Simulation summary

WC run on Er2SbSe in R-3m finished: net magnetization = 1.2 μ_B/atom
GAM run on KBaTi2O6 in Fm-3m finished: net magnetization = 0.0 μ_B/atom